NaLi₇B₄O₁₀ (P1, No. 1) by DFT-LDA (remark: doubtful: it includes the strain energy of another functional's geometry) -> mixing energy relative to Na₄B₂O₅ and Li₄B₂O₅ in the C2/c structure 18.32 meV atom⁻¹